First-principles data

Crystal & Case & Method & Remark & Result \\
\hline
non-crystalline Al2O3 layer over a non-crystalline In3GaZn2O8 underlayer & O atom (bonded to 1 Zn at 1.98 Å and 3 In at 2.11 to 2.34 Å; 4.7 Å from the defect's centre; 2.4 Å into the amorphous In3GaZn2O8 from the interface) at an O vacancy (charge 0; 5.2 Å into the amorphous In3GaZn2O8 from the interface) in a stack & r2SCAN ΔSCF on HSE06 geometries & atoms' shifts narrowly missed their lab check; one small model of the interface & core-level O 1s binding-energy shift (relative to the mean line inside the amorphous In3GaZn2O8 without the defect) 0.13 eV \\
monoclinic ZrO2 & complex of a F dopant on an O site and an Y dopant on a Zr site (F_O–Y_Zr), charge 0, on the O site with 3 Zr at 2.05 to 2.16 Å, atom: O with 2 Zr at 2.00 to 2.11 Å and 1 Y at 2.16 Å, 2.2 Å from the defect & PBEsol ΔSCF on r2SCAN geometries & such values missed their lab check & core-level O 1s binding-energy shift (relative to the same site in the perfect crystal) -0.18 eV; core-level O 1s binding-energy shift (relative to the mean over O's sites in the perfect crystal) -0.41 eV \\
orthorhombic Hf0.5Zr0.5O2(100)/amorphous SiO2 stack & O atom (bonded to 1 Si at 1.58 Å and 1 Hf at 2.00 Å with an angle of 125°; 3.7 Å from the defect's centre; 0.7 Å into the amorphous SiO2 from the interface) at an O vacancy with added 2 F (charge 0; 0.7 Å into the orthorhombic Hf0.5Zr0.5O2 from the interface) in a stack & HSE06 ΔSCF & atoms' shifts narrowly missed their lab check; one small model of the interface; the alloy is an ordered stand-in & core-level O 1s binding-energy shift (relative to the same atom without the defect) -0.91 eV \\
m-HfO2(001)/a-SiO2 heterostructure & O atom (bonded to 4 Hf at 2.09 to 2.26 Å; 2.1 Å from the defect's centre; 5.2 Å into the monoclinic HfO2 from the interface) at interstitial H (charge -1; 4.5 Å into the monoclinic HfO2 from the interface) in a stack & r2SCAN ΔSCF on HSE06 geometries & atoms' shifts narrowly missed their lab check; one small model of the interface & core-level O 1s binding-energy shift (relative to the same atom without the defect) -0.61 eV \\